Compound; Symmetry; Case; Method; Result
Ti2HfCN2; Imm2; neutral V_Hf defect, 30 atoms per supercell, pure elements as reference; DFT-PBEsol; energy of formation 5.13 eV
TaWSSe3; Pm; As_Se defect (site 5 of 6), 16.7% As substitution; DFT-PBEsol; density of states within about 0.4 eV of the Fermi energy 0.387 states/eV per atom